Compound, Symmetry, Case, Theory, Remark, Result
Ba₂BrCIN₂, P1, -, r2SCAN, doubtful, electron band mass 0.46 m_0
Sc3RhCu2, -, "(10-10) film, about 8 Å thick ({211} on the underlying cubic axes), with Ag for the outermost Cu", HSE06, -, DOS within ~0.2 eV of EF 0.613 states/eV per atom
PtSSe, R-3m, -, HSE06+D3(BJ), -, calculated largest Eg near the Fermi energy 0.238 eV; calculated highest occupied to lowest unoccupied eigenvalue gap 0.238 eV
tungsten indium oxide WInO₄, Cmmm, "(010) facet, 7.0 Å film", HSE06, -, WF 4.51 eV
AgSe2O5, P-1, "neutral Cu interstitial, 32-atom cell, from the pure elements", HSE06+D3(BJ), doubtful: it includes the strain energy of another functional's geometry, E_form -1.79 eV
Ge₂Pd₃RuSi₂, Pm, -, vdW-DF-cx, -, formation energy from the elements -0.44 eV per atom
L12 Cu₃Pd, Pm-3m, "(311) facet, 6.6 Å film", mBEEF, doubtful, DOS within ~0.2 eV of EF 0.351 states/eV per atom
BeZn3Se4, P-43m, -, DD-r²SCANH, -, calculated largest Eg near the Fermi energy 3.460 eV; calculated highest occupied to lowest unoccupied eigenvalue gap 3.460 eV
Zr₄Rh₄In₃Ga intermetallic, Imm2, -, PET-MAD-S 1.6 (machine-learned potential), -, formation energy from the elements -0.59 eV per atom
GeMg₄O₈Sn, Cm, -, HSE06, -, average bond length from Ge to its 6 closest atoms 1.932 Å; average bond length from Sn to its 6 closest atoms 2.060 Å
cubic CTi, -, -, SG4, -, DOS within ~0.4 eV of EF 0.154 states/eV per atom
Ba3Cu2O5, -, "(010) film, about 8 Å thick (on the ordered crystal's own axes)", PBEsol, -, DOS within ~0.2 eV of EF 0.706 states/eV per atom
O₂Si, P1, "Se-for-O substitution (site 8 of 8), 1 in 40", MACE-MPA-0 (machine-learned potential), -, substitution energy E_sub 4.66 eV
cesium scandium silver fluoride Cs₂ScAgF₆, Fm-3m, "neutral Ag-on-Sc antisite defect, 40-atom cell", PBEsol, -, total spin moment per cell 1.995 μB; largest local magnetic moment (spin contribution) 0.440 μB
Co2Ni, -, "(001) film, about 10 Å thick ({100} on the underlying cubic axes)", PBEsol, -, lattice parameter along the a axis 3.473 Å; lattice parameter b 3.473 Å; mean NN distance 2.408 Å; out-of-plane distance between the outermost atoms 8.509 Å
Cd4S3Te, Cm, "(010) surface, 10.6 Å film", r²SCAN+rVV10, -, valence band maximum below the vacuum level 5.98 eV
hafnium ruthenium carbide Hf₂Ru₆C, Fm-3m, "B-for-C substitution, 1 in 4", r2SCAN, -, lattice parameter along the a axis 7.974 Å; average distance from the impurity site to the 6 nearest atoms 2.089 Å; relative change in volume per atom 0.318 %
SrMnSi, -, "(100) film, about 10 Å thick (on the ordered crystal's own axes), with Ca for the outermost Sr", HSE12, -, total magnetic moment per atom 1.09 μ_B/atom
niobium molybdenum selenide Nb₂Mo₃Se₁₀, -, "W-for-Nb substitution (site 2 of 2) in a sheet, 1 in 4", r2SCAN, -, WF 5.53 eV
CuHf₄RhTi₃Zr₃, R3m, -, PBEsol, doubtful: the cell and its end members may not have kept one structure, alloy formation enthalpy from the R-3m parent compounds Hf₄Zr₃Ti₃Rh₂ and Hf₄Zr₃Ti₃Cu₂ -4.115 meV atom⁻¹
HfNb₆Mo₂ intermetallic, -, "(001) thin film, about 9 Å thick (on the ordered crystal's own axes), with Ta for the outermost Nb", HSEsol+SOC, -, DOS within ~0.2 eV of EF 0.698 states/eV per atom
As₂SSc₃, P-3m1, -, r²SCAN+D3(BJ), -, DOS within ~0.2 eV of EF 0.291 states/eV per atom
Nb₂MnPd₉ intermetallic, P4/mmm, -, r2SCAN, -, DOS within ~0.4 eV of EF 0.560 states/eV per atom; spin polarization ratio near the Fermi energy 8.91 %; largest local magnetic moment (spin contribution) 4.427 μB
Ba2Pd6SiP, R-3m, "neutral P interstitial, 30-atom cell", PBEsol, -, DOS within ~0.4 eV of EF 0.359 states/eV per atom
magnesium indium gallium oxide MgInGaO₄, Imma, "neutral In-on-Ga antisite defect, 28-atom cell", ωB97X, -, calculated largest Eg near the Fermi energy 8.558 eV; calculated highest occupied to lowest unoccupied eigenvalue gap 8.558 eV
As₃C₄PTi₂V₆, Cm, -, r2SCAN, -, atomic volume 11.9 Å³/atom
CsCl-type RhIn, Pm-3m, "Mn substituting for Rh, 1 in 16", LDA, -, substitution energy E_sub 1.68 eV
AsGa₂InSb₂, P3m1, "Zn-for-Ga substitution (site 2 of 4), 1 in 12", PET-OMAD-S (machine-learned potential), -, substitution energy E_sub 0.40 eV
Pt₄S₃Se₃Te₂, P1, -, MS-B86bl, -, DOS within ~0.4 eV of EF 0.274 states/eV per atom
Co₄Ni intermetallic, Immm, "(001) facet, 12.2 Å film", GAM, -, DOS within ~0.2 eV of EF 1.223 states/eV per atom; spin polarization ratio near the Fermi energy -77.76 %; largest local magnetic moment (spin contribution) 1.895 μB
Ga4Se3STe2, Cm, -, PBEsol, -, bulk modulus B0 25 GPa
cadmium zinc sulfide CdZnS₂, Pna2₁, -, Stillinger-Weber (force field), -, atomic volume 22.2 Å³/atom